Calculated properties

Task: estimate the MACE-MPA-0 (machine-learned potential) result for trigonal Mo₂Al (space group P-3m1).
Answer: volume 15.4 Å³/atom

Q: What does LDA (VWN) give for tetragonal YZn₂Ga₂ (space group I4/mmm) (at 1.5 GPa)?
A: The calculated band gap is 0.00 eV.